Simulation summary

Formula & Symmetry & Functional & Remark & Result & measured \\
\hline
CaSbS$_{2}$I & C2/m, #12 & r²SCAN+rVV10 & - & mean atomic volume 28 A^3/atom & - \\
CrCo3P4 & Pm & r2SCAN & - & elastic modulus c$_{46}$ -6.1 GPa & - \\
NbTe$_{8}$Zr$_{3}$ & R$\bar{3}$m & r²SCAN+rVV10 & - & resistivity–mean free path product along the worst axis 232 ×10⁻¹⁶ Ω m² & - \\
Ba3PtAu2 & Cmmm & r2SCAN & - & reflectance trough wavelength 700 nm; reflectivity at the bottom of the spectral dip 26 % & - \\
O$_{2}$V & Cc & r²SCAN+U & - & Pugh's ductility index (B/G) 1.97; longitudinal acoustic velocity 6.87 km s⁻¹; speed of sound (transverse waves) 3.77 km s⁻¹; average sound velocity 4.21 km s⁻¹; T$_{Debye}$ 558 K; theoretical minimum κ$_{L}$ 1.6 W m⁻¹ K⁻¹ & O2V (semiconducting (low-temperature), P21/c): Debye temperature 750 K (150 to 300 K, calorimetric, heat capacity) \\
Rb2MgBr4 & I4/mmm & r²SCAN+rVV10 & - & electron effective mass in the ab plane 0.34 m_0; m$_{e}$*[001] 0.43 m_0 & - \\
As$_{4}$AuLa$_{2}$Rh$_{3}$ & P$\bar{4}$m2 & r2SCAN & - & density of states at the Fermi level with spin-orbit coupling 0.48 per eV per atom & - \\
MnAmSe3 & Cmcm & HSE06 & - & theoretical energy band gap 0.0 eV & - \\
NiSnF$_{6}$·6H$_{2}$O & R$\bar{3}$ & r²SCAN+U+rVV10 & - & energy separation between the spin-up and spin-down valence band maxima 0.18 eV; energy separation between the spin-up and spin-down conduction band minima 0.01 eV & - \\
AlCrNiO$_{4}$ & P4$_{1}$ & r²SCAN+U & - & magnetic moment on the nickel atom -1.66 μB; magnetic moment on the chromium atom 2.43 μB & - \\
CaCl$_{2}$HNa & P4/nmm & r2SCAN & - & NN Ca–H separation 2.32 Å; NN Na–Cl separation 2.72 Å & - \\
Na3Li3MnBr8 & R-3m & HSE06 & - & magnitude of the largest Mn magnetic moment within atomic spheres 4.58 μB & - \\
AlLi$_{3}$N$_{2}$ & Ia$\bar{3}$ & HSE06 & - & theoretical E$_{g}$ (direct) 4.15 eV; theoretical energy gap including spin-orbit interaction 4.15 eV & band gap 4.4 eV (cubic) \\
AgCaSb & P6$_{3}$/mmc & r²SCAN+rVV10 & - & principal EFG component V$_{zz}$ at the Ca site 0.23 ×10²¹ V/m²; η$_{Q}$(Ca) 0.00; absolute value of eQV_zz/h at the calcium nucleus 0.231 MHz; maximum calcium nuclear quadrupole resonance (NQR) frequency 0.050 MHz; principal EFG component V$_{zz}$ at the Ag site 13.6 ×10²¹ V/m²; η$_{Q}$(Ag) 0.00 & - \\
Cs$_{2}$O$_{12}$Pu$_{3}$Y & C2/m & r²SCAN shifted to the HSE06 gap & - & refractive index n at 26° from [100] (λ = 589 nm) 2.15; refractive index n for 589 nm light polarised at 58° to the c axis 2.31; n$_{b}$(589 nm) 2.70 & - \\
AsHoO & Imm2 & HSE06 & 4f levels left out & theoretical energy band gap 0.0 eV & - \\
AlKSb$_{4}$ & Pnma & r²SCAN+rVV10 & - & mean atomic volume 33 A^3/atom & - \\
BaIO$_{6}$Sc & P312 & r2SCAN & - & r2SCAN E$_{g}$ w/o SOC 3.18 eV & - \\
PuRb$_{3}$S$_{6}$U$_{2}$ & C2/m & r²SCAN+rVV10 & - & magnetic moment on the uranium atom 2.50 μB; magnetic moment on the plutonium atom 4.89 μB & - \\
Ag$_{2}$LaO$_{2}$PuSe$_{2}$ & P4mm & r2SCAN & - & principal EFG component V$_{zz}$ at the Ag site -1.77 ×10²¹ V/m²; η$_{Q}$(Ag) 0.92; principal EFG component V$_{zz}$ at the La site 8.97 ×10²¹ V/m²; η$_{Q}$(La) 0.01; absolute value of eQV_zz/h at the lanthanum nucleus 44.7 MHz; maximum lanthanum nuclear quadrupole resonance (NQR) frequency 9.58 MHz & - \\
Ca3Pd2Ag & P4/mmm & r2SCAN & - & mean atomic volume 23 A^3/atom & - \\
AgAuF$_{6}$Pd & P4$_{2}$nm & r2SCAN & - & n(F 2p) per atom summed over filled states 5.6; fluorine 2p band centre (filled states only, valence band top at zero) -4.54 eV & - \\
Na$_{2}$Nb$_{2}$O$_{21}$P$_{6}$ & P6$_{3}$/m & r2SCAN & - & electron effective mass in the ab plane 2.1 m_0; m$_{e}$*[001] 3.2 m_0 & - \\
InMg$_{2}$Sc & Amm2 & r2SCAN & - & mean Sc Bader volume 15.1 Å^3; mean Mg Bader volume 15.0 Å^3; mean In Bader volume 44.1 Å^3 & - \\
GaIn$_{5}$Sc$_{6}$ & Cmmm & r2SCAN & - & formation energy per atom -0.6 eV atom⁻¹ & - \\
CuO$_{12}$V$_{5}$ & C2 & r²SCAN+U & - & formation energy per atom -2.2 eV atom⁻¹ & - \\
Pm$_{2}$Rb$_{2}$S$_{6}$U & C2/m & HSE06 & 4f levels left out & theoretical energy band gap 2.8 eV & - \\
As$_{6}$Ba$_{2}$Cu$_{7}$O$_{24}$ & P$\bar{1}$ & r2SCAN & - & elastic modulus c$_{24}$ 15.3 GPa; elastic modulus c$_{25}$ 4.8 GPa; elastic modulus c$_{26}$ 0.6 GPa; elastic modulus c$_{34}$ 3.8 GPa; elastic modulus c$_{35}$ 1.3 GPa; elastic modulus c$_{36}$ -3.7 GPa & - \\
InPuS$_{4}$Tl$_{2}$ & P2/m & r²SCAN+rVV10 & - & NN In–S separation 2.68 Å; NN Pu–S separation 2.77 Å; NN Tl–S separation 3.16 Å & - \\
IrLa$_{2}$Sn & Cmcm & r2SCAN & - & DOS at the Fermi level 0.50 per eV per atom & - \\
NaPrCu2F8 & I422 & r2SCAN & 4f levels left out & energy above hull (E$_{hull}$) 9 meV/atom; ρ 4.69 g/cm³; total magnetic moment μ$_{tot}$ excluding 4f electrons 0.00 μB per formula unit & - \\
Au$_{2}$La$_{3}$Sb$_{3}$ & P6$_{3}$/mmc & r²SCAN+rVV10 & - & NN Au–Sb separation 2.81 Å; NN La–Au separation 3.09 Å; NN La–Sb separation 3.27 Å & - \\